DFT results

Formula  Symmetry  System  Theory  ΔE_ads(COOH) at the HSE06-D4 level [eV]  ΔE_ads(HCOO) at the HSE06-D4 level [eV]  Adsorption energy of COOH relative to that of HCOO at the HSE06-D4 level [eV]
LiNiCu2  Cmmm, #65  (021) facet, slab: large  the study of adsorption in HSE06+D4 (starting from r2SCAN's structures)  -2.37  -2.64  0.277